{"formula": "Cu9SbAs2S12", "sg": "I-42m, No. 121", "case": "Ge(As), 1 in every 4 substituted", "xc": "DFT (LDA)", "remark": "doubtful: it includes the strain energy of another functional's geometry", "ΔE_sub [eV]": -1.3}